- La2Ir2Ni (C2/m, #12), neutral H at an interstitial site, pure-element reservoirs, 30-atom supercell: r2SCAN E_f -0.2 eV
- TiRhCo4 (F-43m, #216), neutral Rh vacancy, pure-element reservoirs, 24-atom supercell: r2SCAN (remark: doubtful) E_f 3.0 eV
- Co4AgSe8 (I-4m2), neutral Se interstitial, 26-atom cell, from the pure elements: HSE06 (remark: doubtful: it includes the strain energy of another functional's geometry) E_f 0.1 eV
- Rh5PtAl6 (Cmmm, #65), neutral Rh vacancy (site 3 of 3), pure-element reservoirs, 36-atom supercell: PBEsol E_f 2.0 eV